[r2SCAN+rVV10] orthorhombic ordered Sn0.5Si0.5O2(010) in Cmmm, 13.0 Å thin film: VBM depth below vacuum = 7.6 eV
[PBE] rhombohedral ordered In0.5Al0.5P0.5As0.5(11-20) in R3m, 8.2 Å thin film: VBM depth below vacuum = 5.3 eV